Computed values

When Y2TiCu6 [P6/mmm] is calculated with AM05 (remark: doubtful: it includes the strain energy of another functional's geometry), the formation enthalpy is 0.0 eV/atom.

When PtAg7 [Fm-3m] is calculated with rMS-RPBEl (remark: doubtful: it includes the strain energy of another functional's geometry), the formation enthalpy is 0.0 eV/atom.